Simulation summary

PBEsol on HSE06 geometries run on cubic diamond (carbon), (Al_C–Al_C) defect complex, charge +1, spin 1/2, about Cs symmetry, nucleus: C with 4 C at 1.50 to 1.56 Å, 1.5 Å from the atom with the most spin finished: ¹³C isotropic hyperfine parameter a_iso = -7.32 MHz, dipolar ¹³C hyperfine coupling constant T (A∥ = a_iso + 2T) = 1.69 MHz, local spin population from Voronoi analysis = 0.008 electrons